Computed values

| compound | symmetry | system | method | result |
|---|---|---|---|---|
| Hf<sub>3</sub>V<sub>3</sub>GeSi<sub>2</sub> | P-62m, hexagonal | - | PBEsol | near-Fermi-level density of states (DOS, window half-width ≈ 0.2 eV) 0.999 states/eV per atom; spin polarization around the Fermi energy 48.46 %; isotropic shear modulus μ (Hill approximation) 84.15 GPa; Hill-averaged Young's modulus 216.7 GPa; elastic stiffness coefficient c<sub>11</sub> 272.1 GPa; elastic stiffness coefficient c<sub>12</sub> 111.2 GPa |
| CaF2 | Fm-3m | +1% uniaxial strain along [111], other dimensions held | WC | effective mass of electrons 0.55 m0 |
| MgCdZn<sub>2</sub>O<sub>4</sub> (magnesium cadmium zinc oxide) | R3m, rhombohedral | -1% strain applied along the [0001] axis | r2SCAN | cell parameter a 3.301 Å; lattice parameter c 32.61 Å; crystallographic density D<sub>x</sub> 5.365 g/cm³; mean nearest-neighbour distance 1.982 Å; shortest Mg nearest-neighbour distance 1.954 Å; longest Mg bond length in the first coordination shell 1.992 Å |
| MgZn3SeSTe2 | Cm, #8 | - | GLLB-SC | m<sub>h</sub>* (harmonic average over directions) 0.310 m0 |
| Ti3MoAl2 | P-3m1 | - | RPA@r2SCAN | heat of formation -0.38 eV per atom |
| Na2BeGeP2 | P3m1 | - | SCAN | m<sub>h</sub>* (harmonic average over directions) 0.715 m0 |
| Ta-Ni-Cd compound TaNi<sub>6</sub>Cd | P4/mmm, tetragonal | biaxial ε<sub>∥</sub> = -2%, (001) plane | BEEF-vdW | near-Fermi-level density of states (DOS, window half-width ≈ 0.2 eV) 0.807 states/eV per atom; elastic strain energy 7.779 meV atom⁻¹; mean in-plane normal stress in the tension-positive convention -4.928 GPa |
| AuTaBr<sub>6</sub> (gold tantalum bromide) | R-3, rhombohedral | - | mTASK | effective mass of electrons 0.71 m0 |
| GaNCl | C2/m | - | HSE06 | computed lowest direct bandgap 3.844 eV |
| Ba<sub>2</sub>VO<sub>3</sub>H | Immm, orthorhombic | at p = 12 GPa | HSE06 | mean atomic volume 13.5 Å³ per atom |
| Cd2SnHg3Te6 | Cm | at 4 GPa | r2SCAN | longest Sn bond length in the first coordination shell 3.031 Å; ΔV/V -6.485 % |
| selenium(VI) oxide (SeO<sub>3</sub>) | P-42<sub>1</sub>c, tetragonal | at p = 6 GPa | GW (G₀W₀@r2SCAN) | computed E<sub>g</sub> 5.05 eV |
| Be<sub>2</sub>NiPdO<sub>6</sub> (beryllium nickel palladium oxide) | R3, rhombohedral | - | r2SCAN | mean atomic volume 8.9 Å³ per atom |
| Ni<sub>5</sub>GaP (nickel gallium phosphide) | P4/mmm, tetragonal | biaxial ε<sub>∥</sub> = +2%, (100) plane | v2-sregTM | near-Fermi-level density of states (DOS, window half-width ≈ 0.2 eV) 0.196 states/eV per atom |
| Sc2TiNbGe2 | P-4m2 | +3% biaxial strain in the (001) plane | PBEsol | mean atomic volume 19.0 Å³ per atom |
| CsLuCdS<sub>3</sub> (cesium lutetium cadmium sulfide) | Cmcm, orthorhombic | - | SCAN | heat of formation -1.63 eV per atom |